First-principles data

Formula; Case; Functional; Remark; log_10 of the 200 °C dilute-gas permeability through that cell, expressed in mol s⁻¹ m⁻¹ Pa⁻¹; log_10 of the 400 °C dilute-gas permeability through that cell, expressed in mol s⁻¹ m⁻¹ Pa⁻¹
hydrogenated amorphous silicon, with 10% H (modelled as H12Si108); one NH3 molecule, at one cell's bottleneck, centred 1.01 Å from the nearest atom of the undisturbed glass, closest contact N to Si 1.89 Å; transition-state theory on r²SCAN+rVV10; "not checked against measurements; a learned potential made the glass; bonds of the glass change; for the intact gas, which may also react with the glass; the gas only turns or shifts at the saddle; the barrier is only a lower bound for its path; a lower path may be missing; the top is approximate, as no saddle converged; uncertain by an order of magnitude or more; a real film may be far more permeable"; -60.8; -47.4